Computed values

[r2SCAN] ferroelectric orthorhombic HfO2, La atom occupying a Hf lattice site adjacent to a N atom occupying an O lattice site, lowest-energy configuration for each charge state (remark: the supercell may bias an open shell's anisotropy; not checked against measurements): sensitivity of the defect formation energy to biaxial tensile strain in the (001) plane, charge state +1, electron chemical potential at the VBM = -251 meV/%, strain sensitivity of the charged-state formation energy at the VBM, q = +1, uniaxial tensile stress along [100], signed per unit tensile strain = -115 meV/%
[DD-r2SCAN] β-Ga2O3 (C2/m), Li on Ga's site next to Sn on Ga's site, in its lowest form at each charge (remark: the supercell may bias an open shell's anisotropy; not checked against measurements): sensitivity of the defect formation energy to biaxial tensile strain in the (001) plane, charge state +1, electron chemical potential at the VBM = -174 meV/%, strain sensitivity of the charged-state formation energy at the VBM, q = +1, uniaxial tensile stress along [100], signed per unit tensile strain = -83 meV/%